Computed values

We ran LAK ΔSCF on r²SCAN geometries on an O atom (bonded to 3 Al at 1.81 to 1.99 Å and 1 Ta at 2.19 Å; 2.0 Å into the amorphous Al2O3 from the electrode's outer plane) in a stack of amorphous Al₂O₃ film with TaN(001) top and bottom electrodes (remark: atoms' shifts narrowly missed their lab check; one small model of the interface; the stack has a lower, rebuilt form; the shift's zero is unsure by a few tenths of an eV) and found that its O 1s CLS vs. mean BE in a-Al₂O₃ at 3–5.5 Å from the metal is -0.44 eV.
We ran LAK on r²SCAN geometries on GaSb:Sn (F-43m, N_Sn = 2.7×10²⁰ cm⁻³, 1.56% of Ga sites) (periodically arranged neutral impurities, cell dimensions from r2SCAN+rVV10 for the undoped crystal, no spin-orbit interaction) (remark: the same calculation in HSE06 missed its lab check; the sampled k-points may miss some valleys) and found that its increase in the absorption threshold energy on adding the same number of electrons to the undoped host in jellium is 0.384 eV, its Drude effective mass of the pure host with as many conduction electrons on a homogeneous positive background is 0.162 mₑ and its unscreened free-carrier plasma energy of the undoped crystal with as many electrons and a uniform neutralising background is 1.53 eV.